First-principles data

According to DD-RSH-CAM, Kᵢ in Al₂SbAs in P4̄m2 (atomically ordered alloy) has a d_min(K–Al), q = +1 of 2.82 Å.